DFT results

We ran HSE06 on r2SCAN geometries on an H atom (neighbours Ga at 1.75 Å (which has 4 O), In at 2.16 Å (5 O), In at 2.36 Å (5 O); nearest O at 2.44 and 2.57 Å) at an O vacancy holding one H (charge +1; as H on metal; the missing O was bonded to 2 In and 1 Ga; nearest metals Ga at 1.8 Å, In at 2.2 Å, In at 2.3 Å, In at 3.6 Å and Ga at 3.7 Å) in amorphous In-Ga-Zn-O (In:Ga:Zn = 3:2:1) (remark: such values missed their lab check, which had only other elements; a learned potential made the glass) and found that its C_Q(²H) is -0.036 MHz and its ηQ is 0.87.
We ran LAK on r2SCAN geometries on an H atom (neighbours Zn at 1.69 Å (which has 3 O), Zn at 1.72 Å (2 O); nearest O at 2.60 and 2.63 Å) at an O vacancy holding one H (charge -1; as H on metal; the missing O was bonded to 1 Ga and 3 Zn; nearest metals Zn at 1.5 Å, Ga at 1.7 Å, Zn at 2.0 Å, Zn at 2.3 Å and Ga at 3.5 Å) in amorphous In-Ga-Zn-O (In:Ga:Zn = 1:3:6) (remark: such values missed their lab check, which had only other elements; a learned potential made the glass; metals trap two of the electrons, and in HSE06 such forms are almost never as stable as charge +1) and found that its C_Q(²H) is 0.054 MHz and its ηQ is 0.33.
We ran LAK on r2SCAN geometries on an H atom (of a hydroxyl; nearest O at 1.019 and 1.56 Å; its O has Zn at 2.06 Å (which has 4 O), In at 2.16 Å (5 O), In at 2.30 Å (6 O)) at interstitial H (charge +1; as a hydroxyl; nearest metals Zn at 2.3 Å, Zn at 2.4 Å, In at 2.6 Å, In at 2.8 Å and In at 2.9 Å) in amorphous In-Zn-O with In:Zn = 1:3 (remark: such values missed their lab check, which had only other elements; a learned potential made the glass) and found that its C_Q(²H) is 0.147 MHz and its ηQ is 0.09.
We ran HSE06 on r2SCAN geometries on an H atom (neighbours Zn at 1.72 Å (which has 4 O), In at 1.76 Å (4 O); nearest O at 2.22 and 2.64 Å) at interstitial H (charge -1; as H on metal; nearest metals Zn at 1.7 Å, In at 1.8 Å, Zn at 2.8 Å, Ga at 3.1 Å and In at 3.2 Å) in amorphous In-Ga-Zn oxide (In:Ga:Zn = 3:1:1) (remark: such values missed their lab check, which had only other elements; a learned potential made the glass; usually not the lowest form at this charge) and found that its C_Q(²H) is 0.069 MHz and its ηQ is 0.33.
When an H atom (of a hydroxyl; nearest O at 0.983 and 1.82 Å; its O has Ga at 1.93 Å (which has 5 O), In at 2.21 Å (6 O), Ga at 2.34 Å (5 O)) at interstitial H (charge +1; as a hydroxyl; nearest metals Ga at 2.4 Å, In at 2.6 Å, Ga at 2.8 Å, Ga at 2.9 Å and In at 3.0 Å) in amorphous In-Ga oxide (In:Ga = 2:1) is calculated with DFT (r2SCAN) (remark: such values missed their lab check, which had only other elements; a learned potential made the glass), the C_Q(²H) is 0.237 MHz and the ηQ is 0.09.
When an H atom (of a hydroxyl; nearest O at 0.999 and 1.65 Å; its O has Ga at 1.89 Å (which has 4 O), Ga at 2.15 Å (5 O)) at interstitial H (charge +1; as a hydroxyl; nearest metals Ga at 2.4 Å, Zn at 2.6 Å, Zn at 2.6 Å, Ga at 2.6 Å and Zn at 2.7 Å) in amorphous Ga-Zn-O with Ga:Zn = 1:1 is calculated with DFT (r2SCAN) (remark: such values missed their lab check, which had only other elements; a learned potential made the glass), the C_Q(²H) is 0.194 MHz and the ηQ is 0.13.